[HSE] Sr₄Mg₅La intermetallic (P4/mmm): volume per atom = 36 Å^3/atom
[r²SCAN] CrIn₂Se₂S₂ (Imma), ferromagnetic: volume per atom = 24 Å^3/atom
[WC] ScPt2Ag (P4/mmm): volume per atom = 16 Å^3/atom
[GGA-PBEsol] AuAl₈ intermetallic (I4/mmm): volume per atom = 16 Å^3/atom
[r²SCAN] zinc titanium oxide ZnTi₂O₄ (Cmcm): volume per atom = 10 Å^3/atom
[r2SCANh] Cs₂LiSbCl₆ (Fm3̄m): volume per atom = 29 Å^3/atom
[GGA-PBEsol] NiIrCu₆ intermetallic (P4/mmm), (001) biaxial strain, ε = +1%: volume per atom = 12 Å^3/atom
[rev-vdW-DF2] Cd2Hg2STe3 (P3m1), +0.5% biaxial strain in the (0001) plane: volume per atom = 34 Å^3/atom